Simulation summary

TlHoSiS4 (space group #11) by r2SCAN+rVV10 → energy of formation -1.36 eV/atom